Simulation summary

PET-OMat-S (machine-learned potential) gives rhombohedral CaMnSiCO6 [R3, #146] a transverse acoustic velocity v_T in polycrystalline form of 2.891 km/s and a θ_D^el of 416.6 K.